DFT results

formula  space group  system  theory  remark  result  lab value
Bi6Te6SeS2  -  isolated sheet  PBEsol  -  conduction band minimum below the vacuum level 4.57 eV  -
monoclinic cadmium metastannate  C2/m  neutral O-site vacancy (next to 1 Cd and 2 Sn), 30 atoms per supercell  PBE  -  mean outward displacement of first-shell atoms from the defect site -0.147 angstrom; maximum atomic displacement in the host lattice 0.476 angstrom  -
monoclinic GeSiN2O  Cc  (010) surface plane, slab thickness = 5.6 Å  PBE  -  conduction band minimum below the vacuum level 4.24 eV  -
monoclinic InGaO3  Cm  neutral Ga-on-In antisite defect (6-fold site), 30-atom supercell, elemental reference states  MACE-MPA-0+D3(BJ) (machine-learned potential)  -  ΔE_f -0.73 eV  -
rhombohedral Mg2TiGeO6  R3  -  PBE  -  calculated largest eigenvalue gap in the neighborhood of the Fermi level 3.275 eV; calculated HOMO-LUMO energy gap ΔE_HL 3.275 eV  -
Cd2ZnSTe2  P3m1  V substituting for Zn, 1 in 4  RPBE  doubtful: the moment doesn't fit the electron count, so bands are partly filled on this k-mesh  calculated largest eigenvalue gap in the neighborhood of the Fermi level 0.301 eV; calculated HOMO-LUMO energy gap ΔE_HL 0.000 eV  -
rhombohedral Al5PAs4  R3m  -  HSEsol  -  calculated E_g (direct) 2.661 eV  -
trigonal In2GaP2As  P3m1  (11-20) surface plane, slab thickness = 6.2 Å  LDA  doubtful: it includes the strain energy of another functional's geometry  surface energy 0.77 J m⁻²  -
trigonal In5GaPAs5  P3m1  -  LDA  -  calculated HOMO-LUMO energy gap ΔE_HL 0.000 eV  -
ZnWO4  P2/c  (001) surface, 7.5 Å film  PBE  -  conduction band minimum below the vacuum level 4.82 eV  -
trigonal TaMoCN  P3m1  -  PET-OMat-S (machine-learned potential)  -  formation energy per atom -0.43 eV per atom  -
orthorhombic Pt2SnSi  Pmn2_1  (100) surface plane, slab thickness = 7.2 Å  PBEsol  -  WF 4.68 eV  -
titanium monosilicide  -  (100)-oriented film, with a thickness of about 10 Å  PBE  -  WF 2.81 eV  -
rhombohedral NaLaOSe  R3m  (11-20) surface plane, slab thickness = 12.0 Å  r2SCAN  -  VBM depth below vacuum 4.26 eV  -
rock-salt NaF  Fm-3m  K substituting for Na, 1 in 16  PBEsol  -  lattice constant a 4.698 angstrom; average distance from the dopant site to its 6 nearest neighbors 2.477 angstrom; per-atom volume change ΔV/V_0 3.409 %  -
L10 NiCu  P4/mmm  -  PBEsol  -  average Fermi velocity 2.857 10⁵ m/s  -
tetragonal YNi2P2  I4/mmm  (100) surface plane, slab thickness = 5.7 Å  PBEsol  -  WF 4.08 eV  -
monoclinic BiSbTe3  C2/m  isolated sheet, 2L  PBE+D3(BJ)  -  VBM depth below vacuum 4.80 eV  -
orthorhombic Zr2N2O  Pnma  (001) surface plane, slab thickness = 12.6 Å  PBEsol  -  conduction band minimum below the vacuum level 3.84 eV  -
tetragonal Cd2ZnTe3  I-4m2  neutral Te-on-Zn antisite defect, 30 atoms per supercell  HSE06@PBE  -  calculated largest eigenvalue gap in the neighborhood of the Fermi level 1.720 eV; calculated HOMO-LUMO energy gap ΔE_HL 1.720 eV  -
monoclinic SnSiGe2  Cm  -  PBEsol  -  volume per atom 24.7 Å³ per atom  -
In3Al3AsP5  Cm  -  PET-OMAD-S (machine-learned potential)  -  volume per atom 23.2 Å³ per atom  -
rhombohedral InGaS2  R3m  isolated sheet, 4L  PBE+D3  doubtful  VBM depth below vacuum 5.16 eV  -
orthorhombic InGa2Sb3  Imm2  -  PET-MAD-S 1.6+D3(BJ) (machine-learned potential)  without LO-TO splitting  maximum zone-center phonon frequency (no LO-TO splitting) 218 cm-1  -
fcc silver  -  (110) surface plane, slab thickness = 7.1 Å  LDA  doubtful  density of states N(E) averaged over approximately E_F ± 0.2 eV 0.256 states/eV per atom  -
silicon clathrate VIII  -  substitutional P (site 2 of 4), P doping level: 2.17%  HSE06  -  largest on-site spin moment 0.019 Bohr magnetons  -
Mg4SSe3  P-6m2  -  PBEsol  -  volume per atom 23.6 Å³ per atom  -
trigonal Al4PAs2Sb  P3m1  neutral As-site vacancy (site 1 of 2), 32-atom supercell, elemental reference states  r2SCAN  -  ΔE_f 4.18 eV  -
tetragonal TaSiAs  P4/nmm  neutral Si-on-Ta antisite defect, 24 atoms per supercell  LAK  -  density of states N(E) averaged over approximately E_F ± 0.4 eV 0.285 states/eV per atom  -
tetragonal platinum(II) sulfide  P4_2/mmc  (101) surface plane, slab thickness = 9.2 Å  PBEsol  -  calculated E_g (direct) 0.465 eV  bulk PtS (P42/mmc): band gap 0.64 eV (thermal gap)
C49 zirconium disilicide  -  (001) surface plane, slab thickness = 7.3 Å  r2SCAN  doubtful: it includes the strain energy of another functional's geometry  surface energy 1.57 J m⁻²  -
W3Mo2C2P3  P3m1  Ta substituting for Mo (site 2 of 2), 25% Ta  PBEsol  -  density of states N(E) averaged over approximately E_F ± 0.4 eV 0.342 states/eV per atom  -